Computed values

compound, symmetry, theory, result
Ca-La compound Ca8La, "I4/mmm, #139", r²SCAN, net magnetization 0.00 μB per atom
Li-Au-Cd compound Li2Au5Cd, "I4/mmm, #139", r²SCAN, Bader volume averaged over Li sites 3.4 Å³; Bader volume averaged over Au sites 21.9 Å³; Bader volume averaged over Cd sites 17.7 Å³
ScNbSnC, P63mc, r²SCAN, average interband ε₂ between 800 and 2500 nm 23
filled skutterudite LaOs4P12, -, r²SCAN, 11 component of the elastic stiffness tensor in Voigt notation 345 GPa; 12 component of the elastic stiffness tensor in Voigt notation 107 GPa; 44 component of the elastic stiffness tensor in Voigt notation 122 GPa
Fe5Sn, P-3m1, r²SCAN, 3d-projected local density of states at the Fermi level per eV per iron atom 0.53; 5s-projected local density of states at the Fermi level per eV per tin atom 0.038; 5p-projected local density of states at the Fermi level per eV per tin atom 0.29
ordered Sn0.125Ge0.875, "P-43m, #215", r²SCAN, average volume per atom 24.3 A^3/atom
Sr3CoON2, "P4/mmm, #123", r²SCAN, hole effective mass mh* in the (001) plane 0.42 m₀; mh* along c 2.6 m₀
La4SbP2, Cmcm, r2SCAN+rVV10, occupied Sb 5p band centre relative to EF -2.38 eV; number of electrons in occupied 3p states per P atom 3.7; occupied P 3p band centre relative to EF -2.61 eV
Y-Ni-Au compound YNi4Au, "F-43m, #216", r²SCAN, 11 component of the elastic stiffness tensor in Voigt notation 244 GPa; 12 component of the elastic stiffness tensor in Voigt notation 118 GPa; 44 component of the elastic stiffness tensor in Voigt notation 75.9 GPa
Mn-Ag-Au compound MnAg2Au9, "P4/mmm, #123", r²SCAN, D(EF) with spin-orbit interaction 0.31 per eV per atom
Cs3NaBe2Cl8 (cesium sodium beryllium chloride), "P-3m1, #164", r2SCAN+rVV10, electron DOS mass mde 0.41 m₀; effective density of states in the conduction band at 300 K 6.5e+18 cm^-3; energy difference between the first and second conduction bands 0.58 eV; hole mass 8.4 m₀; density-of-states mass md* for holes 11 m₀; effective density of states for holes at T = 300 K 9.1e+20 cm^-3
Sr2SiTe2Se2, "P21/m, #11", r2SCAN with spin–orbit coupling, spin splitting ΔEVB 0.00 meV; valence-band spin-splitting constant 0.00 eV Å; magnitude of the conduction-band spin splitting 0.00 meV; spin-splitting parameter α of the conduction band 0.00 eV Å
CuAgGa2Po2Se2, "C2, #5", r2SCAN+rVV10, 3d-projected local density of states at the Fermi level per eV per copper atom 0.003; 4d-projected local density of states at the Fermi level per eV per silver atom 0.001; 4s-projected local density of states at the Fermi level per eV per gallium atom 0.00; 4p-projected local density of states at the Fermi level per eV per gallium atom 0.00; 6p-projected local density of states at the Fermi level per eV per polonium atom 0.004; 4p-projected local density of states at the Fermi level per eV per selenium atom 0.002
monoclinic CoGe, C2/m, r²SCAN, average interband ε₂ between 800 and 2500 nm 21
K2Sc2USe6, C2/m, r2SCAN+rVV10, net magnetization 0.00 μB per atom
Li3Co(CO3)(PO4), "P21/m, #11", r2SCAN+U shifted to the HSE06 gap, n(0) 1.64; high-frequency dielectric constant ε∞ 2.68; index of refraction at 589 nm 1.65; birefringence in the long-wavelength limit 0.089; optical birefringence at 589 nm 0.093; reciprocal dispersive power 62
Cs4SrPb3F12 (cesium strontium lead fluoride), "Im-3m, #229", r²SCAN, Sr–F nearest-neighbor distance 2.39 angstrom; Pb–F nearest-neighbor distance 2.41 angstrom; Cs–F nearest-neighbor distance 3.41 angstrom
KLiTe (potassium lithium telluride), "P4/nmm, #129", r2SCAN+rVV10, effective mass of electrons 0.28 m₀
Tl2MnBrCl3, "Immm, #71", r2SCAN+U+rVV10, E above hull 64 meV/atom; density 5.28 g/cc; ΔHf (incl. SOC) -1.211 eV atom⁻¹
Li2V18O39 (lithium vanadium oxide), "C2/m, #12", r2SCAN+U, V–O nearest-neighbor distance 1.62 angstrom; Li–O nearest-neighbor distance 1.96 angstrom
CrPtB, Cmcm, r²SCAN, CIELAB lightness L* 82; a* coordinate in CIELAB color space 2; colour coordinate b* 6; chroma C* 6
Ca-Mg-Ag compound CaMgAg4, "C2/m, #12", r²SCAN, absolute value of the nuclear quadrupole coupling constant of magnesium 1.67 MHz; position of the highest-frequency peak in the magnesium NQR spectrum 0.444 MHz
WNiB2 (tungsten nickel boride), "Pnma, #62", r²SCAN, number of electrons in occupied 5d states per W atom 4.9; occupied W 5d band centre relative to EF -4.08 eV; number of electrons in occupied 3d states per Ni atom 8.7; occupied Ni 3d band centre relative to EF -2.90 eV; number of electrons in occupied 2p states per B atom 2.7; occupied B 2p band centre relative to EF -5.92 eV
Y-Sc-Pd compound Y4ScPd5, "P4/mmm, #123", r²SCAN, average Y Bader charge 1.64 e; average Sc Bader charge 1.60 e; average Pd Bader charge -1.64 e
Ca2Mn(BO3)2, "C2/m, #12", r2SCAN+U, B–O nearest-neighbor distance 1.36 angstrom; Mn–O nearest-neighbor distance 2.15 angstrom; Ca–O nearest-neighbor distance 2.45 angstrom
TlPuSe4, P4/nbm, HSE, computed Eg 1.56 eV
barium orthotellurate, "Fm-3m, #225", r²SCAN, effective mass of electrons 0.42 m₀
CoIr3, I4/mmm, r²SCAN, Bader volume averaged over Co sites 9.3 Å³; Bader volume averaged over Ir sites 15.0 Å³
K4ZnW3O12 (potassium zinc tungsten oxide), "P-1, #2", r²SCAN, 24 component of the elastic stiffness tensor in Voigt notation -0.5 GPa; 25 component of the elastic stiffness tensor in Voigt notation 2.4 GPa; 26 component of the elastic stiffness tensor in Voigt notation 4.2 GPa; 34 component of the elastic stiffness tensor in Voigt notation 7.1 GPa; 35 component of the elastic stiffness tensor in Voigt notation 4.9 GPa; 36 component of the elastic stiffness tensor in Voigt notation -1.1 GPa
ZrTi2Ni3PdAs4, "Pm, #6", r²SCAN, number of electrons in occupied 4d states per Pd atom 9.1; occupied Pd 4d band centre relative to EF -4.15 eV; number of electrons in occupied 4s states per As atom 1.6; occupied As 4s band centre relative to EF -12.25 eV; number of electrons in occupied 4p states per As atom 3.8; occupied As 4p band centre relative to EF -4.41 eV
KFeIrO6 (potassium iron iridium oxide), "C2, #5", r2SCAN+U, effective mass of electrons along the crystallographic a axis 2.9 m₀; electron effective mass along b 5.2 m₀
Zr6PtSe2 (zirconium platinum selenide), "P-62m, #189", r²SCAN, 4d-projected local density of states at the Fermi level per eV per zirconium atom 0.51; 5d-projected local density of states at the Fermi level per eV per platinum atom 0.19; 4p-projected local density of states at the Fermi level per eV per selenium atom 0.045